Computed values

According to HSE06, C1 Cu1 N1 Se1 [R3m] has a lattice constant a of 4.110 Å, a lattice constant c of 16.82 Å, a ρ of 3.412 g/cm^3, a ⟨dNN⟩ of 1.515 Å and an average nearest-neighbor distance for selenium atoms of 1.821 Å.